Calculated properties

formula & space group & method & remark & result & expt. \\
\hline
GaI4KNa2 & No. 10 & r2SCAN+rVV10 & - & effective mass of holes at 10° to the ab-plane normal 0.80 m_0; m*h,b 1.8 m_0; hole effective mass mh* at 10° from [100] 4.3 m_0 & - \\
As2Pd4SbSr & No. 123 & r²SCAN & metallic, and in good metals electrons carry most of the heat & ratio of bulk to shear moduli (K/G) 3.64; longitudinal speed of sound 4.14 km/s; vt 1.86 km/s; Debye velocity 2.09 km/s; Debye temperature (ΘD) 231 K; theoretical minimum κL 0.60 W/(m·K) & - \\
Ca3La5Se8 & R-3m & r2SCAN+rVV10 & - & Drude plasma energy ħΩ_p 3.26 eV; square root of the mean-square Fermi velocity 5.06 ×10⁵ m/s; ρ0λ product 25.0 ×10⁻¹⁶ Ω m²; lowest Drude plasma frequency 3.00 eV; maximum plasma frequency 3.38 eV; product of bulk resistivity and mean free path (ρ0λ) along the optimal axis 23.5 ×10⁻¹⁶ Ω m² & - \\
B2Na2O10TeY2 & No. 14 & r²SCAN & - & G-modulus 47.4 GPa; E 124 GPa; Poisson's ratio ν 0.31; mass density 4.32 g/cm³; bulk modulus B 105 GPa; elastic anisotropy (universal index) 0.64 & density = 4.339 g/cm³ (calculated from X-ray cell, X-ray diffraction) \\
Ir6MoTa & No. 187 & r²SCAN & - & average Ta Bader charge 1.77 e; average Mo Bader charge 1.22 e; average Ir Bader charge -0.50 e & - \\
O5PPbV & No. 2 & r2SCAN+U & - & m*_DOS (electrons) 8.5 m_0; 300 K effective density of conduction-band states NC 6.2e+20 per cm³; CB1–CB2 separation within the CBM spin channel 1.09 eV; hole eff. mass 4.1 m_0; m*_DOS,h 7.4 m_0; hole effective density of states (Nv) at 300 K 5.1e+20 per cm³ & - \\
IO8S2Tl & No. 12 & r2SCAN shifted to the HSE06 gap & - & 589 nm index of refraction with vibration direction approximately normal to (100) 1.63; b-axis refractive index at 589 nm 1.94; RI at 589 nm (5° from the c axis) 1.97 & - \\
BiCrO3 & Pnma & r2SCAN+U & - & me* along a 0.54 m_0; conduction-band effective mass along b 0.61 m_0; c-axis electron effective mass 1.0 m_0 & - \\
CrMg30O32Zn & No. 123 & r2SCAN+U shifted to the HSE06 gap & - & n⊥c (λ = 589 nm) 1.72; c-axis refractive index at 589 nm 1.74 & - \\
C3Hf2Ti & No. 164 & r²SCAN & - & interband contribution to ε2 at 3 eV 12; interband contribution to ε2 at 5 eV 9.6 & - \\
Bi3Hf4S & No. 59 & r2SCAN+rVV10 & - & occupation n_3p per S atom 4.5; sulfur 3p band centre (filled states only, Fermi level at zero) -4.89 eV & - \\
MgO8P2Sn & No. 12 & r²SCAN & - & bulk modulus K 89 GPa & - \\
Au17Ca2 & No. 166 & r²SCAN & - & abs. cross section per particle volume (small sphere in water, 400–700 nm) 27 μm²/μm³; abs. cross section per particle volume (small sphere in water, 700–1350 nm) 3.4 μm²/μm³ & - \\
F5SbV & No. 15 & r2SCAN+U & - & magnitude of the Sb quadrupole coupling constant 304 MHz; highest nuclear quadrupole resonance frequency of antimony 83.9 MHz & - \\
CoGeMgRu & No. 216 & r²SCAN & - & intensity reflection coefficient at 450 nm 50 %; intensity reflection coefficient at 550 nm 53 %; intensity reflection coefficient at 633 nm 56 %; intensity reflection coefficient at 650 nm 57 % & - \\
Al6GaMg & No. 38 & r²SCAN & - & real relative permittivity (n² − k²) at 633 nm -54; imaginary part of the dielectric constant at a wavelength of 633 nm 36 & - \\